Calculated properties

Within r2SCAN+rVV10, Ag_5 on Mo(110)-(2×1)-O (0.5 ML, threefold hollow sites) (lowest form found, unreacted with the surface) (remark: this method missed its lab check; a larger cell may hold a lower, longer shape; rests on an intact structure that is metastable against reacting with the surface) is found to have an energy to split into supported clusters of 3 and 2 atoms of -0.57 eV.

Within DFT (PBEsol), a 5-atom Nb cluster on bare GaN(10-10) (lowest form found, unreacted with the surface) (remark: the same calculation in r2SCAN+rVV10 missed its lab check; a larger cell may hold a lower, longer shape; rests on an intact structure that is metastable against reacting with the surface) is found to have an energy to split into supported clusters of 3 and 2 atoms of 1.68 eV.

Rh_5 supported on α-cristobalite SiO2(101) at a surface NH2 coverage of 4.9 nm⁻² (lowest form found, unreacted with the surface) was studied in DFT (PBEsol) (remark: the same calculation in r2SCAN+rVV10 missed its lab check; rests on an intact structure that is metastable against reacting with the surface; the surface is metastable, as it has a lower form), where its energy to split into supported clusters of 3 and 2 atoms equals 1.79 eV.